Computed values

At the LDA level, AlWO4 (C2/m, no. 12) shows a depth of absorption at 30.4 nm by TDDFT of 19.2 nm, a depth of absorption at 58.4 nm by TDDFT of 5.9 nm, a reflectance at 30.4 nm by TDDFT of 0.63 % and a reflectance at 58.4 nm by TDDFT of 17.5 %.
At the r²SCAN+rVV10 level, Li2B2S5 (Cmcm, no. 63) shows a density of 1.88 g/cm³, an energy above competing phases of 30 meV/atom and a cohesive energy of 4.29 eV/atom.
At the HSE06 level, BaCS3 (R3m, no. 160) shows a calculated band gap of 1.78 eV.
At the r²SCAN, from the optical spectrum level, Pt4In4Al (R-3m, no. 166) shows a plasma energy of the free electrons of 6.43 eV.
According to r2SCAN, LiSrNi4P4 (P4/mmm) has a volume of 14.8 Å³ per atom.
According to r2SCAN, CsKO (F-43m, no. 216) has a volume of 26.1 Å³ per atom.
At the HSE06 level, Ra2H3Br (P-3m1) shows a calculated band gap of 3.40 eV.
According to phonons alone in r²SCAN, at 300 K, V4AlGeC2 (P-6m2, no. 187) has a mean free path of electrons at 300 K in r2SCAN of 8.3 nm.
According to r²SCAN+rVV10, Cs3BiO4 (Pnma, no. 62) has a static dielectric constant of 8.5.
According to r²SCAN+rVV10, Tl2SrSe2 (R-3m, no. 166) has a magnetic moment of 0.00 μB per atom.
According to PBEsol, NaAlSi3 (I4mm) has a bulk modulus of 66 GPa.
According to the Bethe-Salpeter equation (on r²SCAN's bands), Rb2SeCl6 (Fm-3m, no. 225) has a binding energy of the lowest singlet exciton by the Bethe-Salpeter equation of 0.831 eV, a height of the first bright exciton above the lowest singlet of 100 meV, a total oscillator strength of the first bright exciton of 1.95 per nm³, a best-polarised oscillator strength of the first bright exciton of 2.0 per nm³ and a height of the lowest singlet exciton above the lowest triplet of 995.6 meV.
At the r2SCAN level, ZrNbNi6 (P-6m2, no. 187) shows a magnetic moment of 0.00 μB per atom.
At the r²SCAN+rVV10 level, Cs2PbGeBr6 (P21/m, no. 11) shows a bulk modulus of 13 GPa.
At the r²SCAN+rVV10 level, CaAl2As2 (R-3m, no. 166) shows a density-of-states mass of the electrons of 1.42 mₑ, an electron mass in the lightest direction of 0.25 mₑ, an electron mass in the heaviest direction of 1.50 mₑ, an electrons' distance to the next band at their edge of 0.29 eV, a density-of-states mass of the holes of 0.29 mₑ and a hole mass in the lightest direction of 0.10 mₑ.
According to r2SCAN, AlPaO4 (I41/amd, no. 141) has a volume of 12.8 Å³ per atom.